Crystal  Theory  Remark  Atomic adsorption energy with respect to the isolated atom (negative means binding) [eV]
Ru/Cu(111) (single Ru adatom, 0.25 ML O)  DFT (PBEsol)  the same calculation in r2SCAN+rVV10 missed its lab check on metal adatoms; the adatom is metastable, as it's lower once it enters or rearranges the surface; the added element's arrangement is assumed  -6.038